DFT results

We ran HSE06 on the (110) facet of V2Se3 (vanadium selenide) (P-1) (8.0 Å film) (remark: not the ground state; doubtful: this k-mesh is coarse for a metal) and found that its EA is 4.55 eV.
We ran PBEsol on the (11-20) facet of TlScGeBr6 (P312) (3.5 Å film) and found that its EA is 3.67 eV.